DFT results

According to HSE06, a neutral O monovacancy (V_{O}) (site 1 of 4) in orthorhombic ordered Hf0.5Ti0.5WO4 in Imm2, #44 (36-atom cell, from the pure elements) (remark: doubtful: it includes the strain energy of another functional's geometry) has a defect formation enthalpy ΔH_f of 5.68 eV. According to PBEsol, Y incorporated on the Sc sublattice (Y_{Sc}) (site 3 of 5) in triclinic Sc5Cu5O13 in P1, #1 (20% Y) has a cell spin magnetic moment of 0.000 μ_B and a maximum local spin moment of 0.330 μ_B. At the r2SCAN level, hexagonal Pd2Ge shows an incompressibility of 167 GPa. According to PBEsol+SOC, cubic SrCa3Mg in Pm-3m, #221 has a mean density of states in a window of roughly ±0.4 eV centred on E_F of 1.115 states/eV per atom.